Simulation summary

SG4 gives substitutional Zn on the Pt site in cubic PtRhSi [F4̄3m] (on 1 of 8 sublattice sites) a substitutional energy of 1.01 eV.
SevenNet-0 (machine-learned potential) predicts that substitutional Sc on the Ti site (10-fold site) in tetragonal Cu₄Ti₃ [I4/mmm] (on 1 of 15 sublattice sites) has a substitutional energy of -0.27 eV.
rev-vdW-DF2 predicts that substitutional Zn on the Pd site (12-fold site) in tetragonal InPd₅Ge [P4/mmm] (on 1 of 20 sublattice sites) (remark: doubtful: it includes the strain energy of another functional's geometry) has a substitutional energy of -0.22 eV.
r²SCAN+D3(BJ)-ATM gives Bi substituting for Te in InGaSTe [P-6m2] (1 in 8) a substitutional energy of 1.16 eV.
OFR2 predicts that substitutional Sb on the Pt site (site 4 of 4) in trigonal ordered PtS₀.₂₅Se₁.₇₅ [P3m1] (on 1 of 12 sublattice sites) (remark: doubtful: it includes the strain energy of another functional's geometry) has a substitutional energy of 0.90 eV.
PET-OMat-S (machine-learned potential) gives substitutional Li on the Cu site in monoclinic CuCa₄ [Cc] (on 1 of 6 sublattice sites) a substitutional energy of 0.32 eV.
DFT-HSE06 gives Ga substituting for Ge in GeBiTe3 [P-1] (1 in 6) (remark: doubtful: it includes the strain energy of another functional's geometry) a substitutional energy of -0.95 eV.
HSE06+D3(BJ) predicts that substitutional Cd on the Se site in beta-InSe [P6₃/mmc] (on 1 of 16 sublattice sites) (remark: doubtful: it includes the strain energy of another functional's geometry) has a substitutional energy of 3.12 eV.
vdW-DF2 gives Te substituting for S (next to 3 Sn) in a sheet of TaSn2S4Se2 (1 in 12) (remark: doubtful: it includes the strain energy of another functional's geometry) a substitutional energy of 0.67 eV.
r²SCAN+SOC predicts that substitutional Hg on the Al site in hexagonal Al₃Au₇ [P6₃mc] (on 1 of 12 sublattice sites) (remark: doubtful: it includes the strain energy of another functional's geometry) has a substitutional energy of 1.23 eV.
r²SCAN+D3(BJ)+SOC predicts that substitutional C on the N site (site 1 of 4) in monoclinic Sc₅Y₃N₈ [C2/m] (on 1 of 16 sublattice sites) has a substitutional energy of 4.27 eV.
DFT-HSE06 predicts that substitutional Sb on the Pt site in triclinic Pt₂SnTiSe₈ [P1̄] (on 1 of 4 sublattice sites) (remark: doubtful: it includes the strain energy of another functional's geometry) has a substitutional energy of 0.96 eV.
DFT-HSE06 predicts that substitutional vanadium on the Mg site in layered hexagonal MoMgN₂ (on 1 of 8 sublattice sites) has a substitutional energy of 0.40 eV.
DFT-r2SCAN predicts that substitutional Ni on the Pt site in tetragonal PtIr₃ [I4/mmm] (on 1 of 8 sublattice sites) has a substitutional energy of -0.13 eV.
DFT-PBEsol predicts that substitutional Bi on the Te site (next to 2 Cd and 2 Hg) in monoclinic ordered Cd₀.₈Hg₀.₂S₀.₆Te₀.₄ [Cm] (on 1 of 6 sublattice sites) (remark: doubtful) has a substitutional energy of 1.34 eV.
rev-vdW-DF2 predicts that substitutional Au on the vanadium site in MAX-phase GaV₂C (on 1 of 16 sublattice sites) (remark: doubtful: it includes the strain energy of another functional's geometry) has a substitutional energy of 3.62 eV.
DFT-HSE06 gives In substituting for Mg in bridgmanite (MgSiO3) [Pnma] (1 in 8) a substitutional energy of 6.83 eV.
DFT (LDA) predicts that substitutional As on the S site in trigonal Sn₂ZrS₆ [P3̄1m] (on 1 of 18 sublattice sites) (remark: doubtful: it includes the strain energy of another functional's geometry) has a substitutional energy of 1.96 eV.
PET-OMAD-S (machine-learned potential) gives substitutional Ga on the B site in hexagonal Pt₃CaB [P6̄m2] (on 1 of 6 sublattice sites) a substitutional energy of 0.02 eV.
DFT-HSE06 gives substitutional Cl on the Te site (site 1 of 6) in monoclinic Zn₂HgTe₃ [Cm] (on 1 of 18 sublattice sites) (remark: doubtful: it includes the strain energy of another functional's geometry) a substitutional energy of 0.65 eV.
DFT-PBEsol gives substitutional Cd on the In site in monoclinic ordered In₀.₅Ga₀.₅S₀.₅Se₀.₅ [P2/m] (on 1 of 8 sublattice sites) a substitutional energy of 0.87 eV.
DFT-PBEsol predicts that substitutional Si on the S site in sphalerite (ZnS) (on 1 of 16 sublattice sites) has a substitutional energy of 4.69 eV.
DFT (LDA) predicts that substitutional O on the S site in tetragonal HgAg₂GeS₄ [I4̄2m] (on 1 of 16 sublattice sites) (remark: doubtful: it includes the strain energy of another functional's geometry) has a substitutional energy of -0.80 eV.
DFT-HSE06 gives substitutional Co on the Nb site in cubic RhNb₃ [Pm3̄n] (on 1 of 24 sublattice sites) a substitutional energy of 1.71 eV.